* TiSn2TaSe5S3 (space group #6): SOGGA (remark: doubtful: it includes the strain energy of another functional's geometry) formation energy -0.66 eV/atom
* BaCaZn2Sn2 (space group #164): PBEsol volume 26.3 Å³/atom